According to rev-vdW-DF2, a single H dopant replacing a host atom 4.6 Å under the Mo(100) surface (vacancy formation included, H at the side of the vacancy) has a signed vertical distance of H above the clean slab's top atoms of -4.53 Å, a H offset from the lattice site of 1.24 Å, a minimum H–Mo interatomic distance of 1.91 Å, an atoms-in-molecules (AIM) charge of hydrogen of -0.36 e and a maximum host-atom displacement of 0.07 Å.